DFT results

At the DFT (r2SCAN) level, zinc substituting for cadmium in Ag2CdSnSe4 in Pm (substituted fraction x = 1/4) shows an energy of substitution of -0.26 eV.
According to WC, a neutral interstitial carbon atom in Nb2Pd9Sb in P4/mmm (24 atoms per supercell) has a density of states within about 0.4 eV of the Fermi energy of 0.658 states/eV per atom.
At the PET-OMAD-S (machine-learned potential) level, zirconium substituting for tantalum (8-fold site) in TaMo in I4/mmm (substituted fraction x = 1/16) shows an energy of substitution of 0.47 eV.
According to hybrid DFT (HSE06), Ni3Cu5 in Cmmm has an E_f of 0.12 eV/atom.
According to PET-MAD-S 1.6 (machine-learned potential), a neutral sulfur-on-silicon antisite in BaAg2SiSTe3 in P1 (32-atom cell, chemical potentials of the pure elements) has a defect formation enthalpy ΔH_f of 2.60 eV.
According to DFT (PBEsol), Zn substituting for Au in Pt2Au2Cu3 in P-1 (1 in 8) has a density of states within about 0.4 eV of the Fermi energy of 0.428 states/eV per atom.
According to DFT (PBEsol), gallium substituting for antimony in Au3Sb2 in R-3m (substituted fraction x = 1/14) has a density of states within about 0.4 eV of the Fermi energy of 0.428 states/eV per atom.
According to DFT (r2SCAN), Zn2SnAs3 in Cc has a density of states within about 0.4 eV of the Fermi energy of 0.382 states/eV per atom.